DFT results

* OH-terminated α-cristobalite SiO2(101) with 4.9 OH nm⁻² as single silanols, reaction O-AlMeCl* + H2O2 → O-AlCl(OOH)* + CH4 (co-reactant's ligand exchange; following O-H* + AlMe2Cl → O-AlMeCl* + CH4; the grafted Al is bonded to one O and one OH of the surface), 1.63 nm² cell: r²SCAN+rVV10 highest occupied level of the slab relative to the vacuum level before the reaction -7.32 eV, vacuum-referenced LUMO level of the slab prior to the reaction -1.82 eV, E_HOMO (slab, vs. vacuum, after reaction, any gas product removed) -7.59 eV, position of the reacted slab's lowest empty electronic state relative to E_vac after release of any product gas -2.31 eV
* Ge(111):H (1 H per top Ge), etch step (*Ge)SiH2(OH) + HF(g) + H2O(g) → *GeH + H2O(g) + SiH2F(OH)(g) (HF breaking the last Si-Ge back bond, with H2O as the proton's relay), 1.25 nm² cell: r²SCAN+rVV10 (remark: its k-points omit Γ, so the gap may be too wide) highest occupied level of the slab relative to the vacuum level before reaction -4.84 eV, E_LUMO − E_vac of the slab before reaction -3.36 eV, highest occupied eigenvalue of the reacted slab, referenced to the vacuum level, with no gas-phase products present -4.69 eV, bottom of the slab's unoccupied states relative to vacuum at the end of the step, with any evolved gas removed -3.20 eV
* β-Si3N4(0001) with respective NH2 and NH surface densities of 6.0 and 6.0 nm⁻², reaction Al-N-H* + Ti(NMe2)4 → Al-N-Ti(NMe2)3* + HNMe2 (next cycle's ligand exchange; following N-H* + AlMe3 → N-AlMe2* + CH4 and then N-AlMe2* + NH3 → N-AlMe(NH2)* + CH4 and then N-AlMe(NH2)* + NH3 → N-Al(NH2)2* + CH4; the grafted Al is bonded to one N and two NH2 of the surface), 1.50 nm² cell: r²SCAN+rVV10 highest occupied level of the slab relative to the vacuum level before the reaction -4.43 eV, vacuum-referenced LUMO level of the slab prior to the reaction -0.80 eV, change in outward dipole moment per cell from the initial surface to the transition state -0.46 e Å